Mg3ZnO4 (space group Pm-3m, #221), ε_biax = +1.6% in the (001) plane, all other strains zero by PET-MAD-S 1.6 (machine-learned potential) => strain energy 5.411 meV/atom, avg. in-plane stress (+ = tension) 5.500 GPa
Ti3Ta2Ru4Cu (space group P4mm, #99), -0.8% (001) biaxial strain by MACE-MPA-0 (machine-learned potential) => strain energy 1.528 meV/atom, avg. in-plane stress (+ = tension) -2.063 GPa